{"formula": "free-standing (001) slab of polar orthorhombic (Pca21) ZrO2 with 6 cation layers", "case": "polar axis c, with 1 × (OH⁻ added on the positive face and H⁺ added on the negative face) per 27 Å² cell", "xc": "one-shot HSE06 on r2SCAN+rVV10 orbitals and geometries", "remark": "this method missed its lab check; sensitive to the arrangement of H; the k-mesh can miss a band edge", "bulk-referenced ionization potential of the positively polarized surface [eV]": 7.52, "E_vac − E_VBM(bulk) at the negative polar surface [eV]": 7.55}